Recoil-free γ-ray resonance absorption by antimony-121 in Pb4Zr2Sb2O13 (Imm2, no. 44) was studied in r2SCAN, where its Sb IS vs. InSb equals 8.41 mm/s, its Sb quadrupole interaction eQV_zz equals -3.44 mm/s, its electric field gradient (EFG) Vzz at antimony nuclei equals 7.84 ×10²¹ V/m² and its ηQ(Sb) equals 0.16. Within r2SCAN, Hf5Ga3 (P6_3/mcm, no. 193) is found to have an unscreened free-carrier plasma energy ħω_p of 2.52 eV, a minimum unscreened plasma energy over polarizations of 2.13 eV, a position of the lowest plasmon resonance of 16.37 eV, an αs (opaque sample) of 46 %, a fraction of daylight transmitted by a 10-nm-thick film of 19 % and a width of the hyperbolic region of 0.00 eV. Y2Fe3Co (R-3m) was studied in r2SCAN, where its ratio of absorption cross-section to particle volume for a small sphere suspended in water at wavelengths of 400 to 700 nm equals 16 μm²/μm³ and its ratio of absorption cross-section to particle volume for a small sphere suspended in water at wavelengths of 700 to 1350 nm equals 4.0 μm²/μm³. Ti4AgGa5 (P4/mmm, no. 123) was studied in r2SCAN, where its density of states at the Fermi energy equals 0.55 per eV per atom. Ag6TeO6 (R-3) was studied in r2SCAN, where its E_above_hull equals 0.0 meV/atom, its crystal binding energy relative to isolated atoms equals 3.29 eV/atom, its ρ_calc equals 7.78 g/cm³ and its ΔHf (incl. SOC) equals -0.473 eV/atom. Within r2SCAN, CoZn3 (I4/mmm, no. 139) is found to have a shortest Co–Zn bond length of 2.53 Å and a dNN(Zn–Zn) of 2.53 Å. Within HSE06, BaNp2F11 (Ibam) is found to have a calculated smallest direct band-gap energy Eg,dir of 0.21 eV. V5Ge3C (P6_3/mcm, no. 193) was studied in r2SCAN, where its worst-axis ρ0λ equals 30.8 ×10⁻¹⁶ Ω m². Ti2WRh (P4/mmm, no. 123) was studied in r2SCAN, where its compression modulus equals 207 GPa. Within r2SCAN+rVV10 shifted to the HSE06 gap, CsRb2Ca2Cl7 (I4/mmm, no. 139) is found to have a RI at 589 nm (polarization ⊥ c) of 1.63 and a nc(589 nm) of 1.64. Within r2SCAN, BaP2O6 (P21/c) is found to have an energy separation between the two highest valence bands of 0.00 eV. Ni4Ir3 (I4/mmm, no. 139) was studied in r2SCAN, where its Fermi-level DOS projected onto Ni 3d orbitals (per eV per Ni atom) equals 1.17 and its Fermi-level DOS projected onto Ir 5d orbitals (per eV per Ir atom) equals 0.86.